Crystal; Symmetry; Theory; Bulk modulus K [GPa]
Ba2Cu2Te; R-3m; r²SCAN; 35
tetragonal Sr₂Bi; I4/mmm, tetragonal; r²SCAN; 27